{"formula": "Na2In3Br5", "sg": "C2/m", "xc": "MACE-MPA-0 (machine-learned potential)", "Voigt–Reuss–Hill shear modulus [GPa]": 6.77, "aggregate Young's modulus Y (VRH) [GPa]": 17.67, "Poisson's ratio from the Hill-averaged bulk and shear moduli": 0.306, "vL (polycrystal) [km s⁻¹]": 2.515, "S-wave velocity of the polycrystalline material [km s⁻¹]": 1.330, "θD from elastic constants [K]": 136.2}
{"formula": "NbCoSi", "sg": "P-62m", "xc": "MACE-MPA-0 (machine-learned potential)", "C44 [GPa]": 171.5, "Poisson's ratio from the Hill-averaged bulk and shear moduli": 0.291, "vL (polycrystal) [km s⁻¹]": 6.991, "S-wave velocity of the polycrystalline material [km s⁻¹]": 3.795, "θD from elastic constants [K]": 530.3}
{"formula": "HfWCu", "sg": "P4/nmm", "xc": "HSE12", "remark": "without LO-TO splitting", "highest-frequency Γ mode without LO–TO splitting [cm⁻¹]": 225}
{"formula": "Ti4PtZn", "sg": "P4/mmm", "xc": "PET-OMat-S (machine-learned potential)", "bulk modulus K [GPa]": 126}
{"formula": "Ga2SSe2", "sg": "Imm2", "xc": "HSE06", "volume per atom [A^3/atom]": 24.5}
{"formula": "ScRhCuAl", "sg": "F-43m", "xc": "PBEsol", "resistivity ρ at 300 K [uOhm cm]": 18.9}
{"formula": "TiRh3", "sg": "Pm-3m", "case": "+1.5% axial strain in the [001] direction", "xc": "r2SCAN", "softest optical mode frequency at q = 0 (negative if unstable) [cm⁻¹]": 162.8}
{"formula": "BiGaSeO6", "sg": "P312", "xc": "r2SCAN", "static dielectric constant ε0": 29.2}
{"formula": "ordered CuGaSe0.5S1.5", "sg": "C2", "xc": "MS-B86bl", "conduction-band effective mass [m_e]": 0.13}
{"formula": "NiAu2Cu", "sg": "Pmmm", "xc": "vdW-DF2", "calculated E_gap [eV]": 0.00}
{"formula": "magnesium sulfide", "sg": "P4_2/mnm", "case": "in the unit cell of MgSe", "xc": "evGW0@r²SCAN", "calculated E_gap [eV]": 4.81}
{"formula": "Pd5InAs", "sg": "P4/mmm", "xc": "r2SCAN", "lattice parameter along the a axis [Å]": 4.013, "lattice parameter c [Å]": 7.023, "density [g/cm3]": 10.60, "mean NN distance [Å]": 2.596, "measured": "a = 3.966, c = 6.931 Å (tetragonal)"}
{"formula": "AcInS2", "sg": "P2_1/m", "xc": "PBEsol", "volume per atom [A^3/atom]": 25.0}
{"formula": "tetragonal perovskite SRO", "sg": "I4/mcm", "case": "+2% axial strain in the [001] direction", "xc": "r2SCAN", "remark": "without LO-TO splitting", "highest-frequency Γ mode without LO–TO splitting [cm⁻¹]": 671}
{"formula": "Rb2Mg2PAs", "sg": "P4mm", "xc": "PBEsol", "static dielectric constant ε0": 11.5}
{"formula": "Si2CGe", "sg": "P3m1", "case": "+2.4% biaxial strain in the (0001) plane", "xc": "PBEsol", "calculated E_gap [eV]": 0.00}